Calculated properties

We ran r²SCAN+rVV10 on DySc2In3Te6 (No. 12) and found that its mean atomic volume is 31.0 Å^3/atom.

When Y3Ag3HfTe8 (No. 166) is calculated with r²SCAN+rVV10, the mean atomic volume is 30.1 Å^3/atom.

We ran r2SCAN meta-GGA on ZrTi5Pd6 (No. 65) and found that its mean atomic volume is 15.9 Å^3/atom.

We ran r2SCAN meta-GGA on CaPdAgIn (No. 216) and found that its mean atomic volume is 20.2 Å^3/atom.

We ran r2SCAN meta-GGA on Tl3ScF6 (No. 225) and found that its mean atomic volume is 19.5 Å^3/atom.

When Na2Mn(CO3)2 (R-3) is calculated with r²SCAN+U, the mean atomic volume is 10.9 Å^3/atom.

When Rb3MnIn3Br8 (No. 166) is calculated with r²SCAN+U+rVV10, the mean atomic volume is 38.7 Å^3/atom.

We ran r2SCAN meta-GGA on RbCr(SeO4)2 (No. 147) and found that its mean atomic volume is 15.2 Å^3/atom.

We ran r2SCAN meta-GGA on PdCr3S6 (No. 148) and found that its mean atomic volume is 17.6 Å^3/atom.

When Ba4AgAu (No. 123) is calculated with r2SCAN meta-GGA, the mean atomic volume is 43.2 Å^3/atom.

We ran r2SCAN meta-GGA on SrIn2Ge (No. 123) and found that its mean atomic volume is 26.1 Å^3/atom.

We ran r2SCAN meta-GGA on FeIr6Ga (No. 123) and found that its mean atomic volume is 14.0 Å^3/atom.